Simulation summary

phonons at Γ and the response to a field (r²SCAN) predicts that La$_{2}$SbH$_{3}$ (space group P-3m1, no. 164) (temperature: 300, bands: hse06, carriers: holes, doping: 19) has a static dielectric constant used in AMSET of 30.2 and an effective PO phonon energy ħω_PO of 55 meV.

anisotropic Eliashberg theory in PBEsol gives MgBa$_{2}$Si (space group P4/nmm, no. 129) a T$_{c}$ (aniso. Eliashberg) of 0.0 K.